Computed values

[r2SCAN] MgScRhZn intermetallic [F-43m], (110) face, film 6.8 angstroms in thickness: surface energy = 1.31 J/m2